SnPbBr4 in P2/m; rev-vdW-DF2; average electron effective mass: 0.38 m₀
NaLiY2Te4 in #8; LDA; average electron effective mass: 0.41 m₀
AlBi2FeO6 in R3; PBE; average electron effective mass: 3.22 m₀
GaAl5P2Sb4 in Cm, +1.5% uniaxial strain along [010]; PBEsol; average electron effective mass: 0.26 m₀
K4SnO4 in #2, under biaxial strain of -1% in the (001) plane; PBEsol; average electron effective mass: 0.45 m₀
Sc3InB2N6 in #5; LDA; average electron effective mass: 0.43 m₀
Na2Cu2SeTe in #99; r2SCAN; average electron effective mass: 0.13 m₀
Sn2SSe3 in C2; PBEsol; average electron effective mass: 0.18 m₀
CdMgC2S6 in R-3; r2SCAN; average electron effective mass: 0.54 m₀
MnZnS2 in #8; PBEsol (remark: doubtful); average electron effective mass: 1.18 m₀
PdZnP4 in Pc, -1% uniaxial strain along [001]; PBE; average electron effective mass: 0.29 m₀
HAlO2 in #205, +2.4% strain applied along the [001] axis; SCAN; average electron effective mass: 0.38 m₀
KBiSn2O6 in C2/m; PBE; average electron effective mass: 0.38 m₀
ZnSnO2 in P4/nmm; LDA; average electron effective mass: 0.36 m₀
LiI in #186, (0001) plane strained biaxially by -2.25%, remaining dimensions unchanged; PBEsol; average electron effective mass: 0.33 m₀
ZnAl2O4 spinel, under biaxial strain of +1.2% in the (001) plane; rSCAN; average electron effective mass: 0.37 m₀
Ti2Si3C5 in #160, (0001) plane strained biaxially by +2.4%, remaining dimensions unchanged; PBEsol; average electron effective mass: 0.73 m₀
Zn5S4Se in #119, under biaxial strain of +1.2% in the (001) plane; mBJ; average electron effective mass: 0.25 m₀
Bi4O4SeTe in #12; r2SCAN; average electron effective mass: 0.16 m₀
Na2SbNbO6 in #148; PBE; average electron effective mass: 0.49 m₀
Cs2LiIrC6N6 in Fm-3m, +3.6% biaxial strain in the (001) plane, other dimensions held; PBEsol; average electron effective mass: 0.59 m₀
Cs2Sn2Cl3Br3 in #25, under biaxial strain of +1.2% in the (001) plane; r2SCAN; average electron effective mass: 0.25 m₀
Zn4Sn2SiGeN8 in #1, under biaxial strain of -1% in the (001) plane; PBE; average electron effective mass: 0.15 m₀
GaN; GLLB-SC; average electron effective mass: 0.18 m₀; vs measured: electron mass = 0.2 m_e (wurtzite, at band edge)
CsRbBr8 in #7; AM05 (remark: doubtful); average electron effective mass: 4.88 m₀
B2Se3 in #167; rev-vdW-DF2; average electron effective mass: 0.30 m₀
10H-SiC in #156, +1% strain applied along the [1-100] axis; PBE; average electron effective mass: 0.49 m₀; vs measured: unstrained SiC (phase not stated): electron mass = 0.6 m_e
K6Si2O7 in #14, under biaxial strain of +1.5% in the (100) plane; r2SCAN; average electron effective mass: 0.49 m₀
SrZnPF in #129; PBE; average electron effective mass: 0.25 m₀
geikielite (MgTiO3), -1% strain applied along the [11-20] axis; PBE (remark: doubtful: the k-points may have missed a band edge, or a crossing of bands); average electron effective mass: 3.44 m₀
BaSrTi2O6 in #8, +4.5% [100]/[010] shear strain; WC; average electron effective mass: 0.59 m₀
InGaAlN3 in #44, under biaxial strain of +1.2% in the (001) plane; PBE; average electron effective mass: 0.13 m₀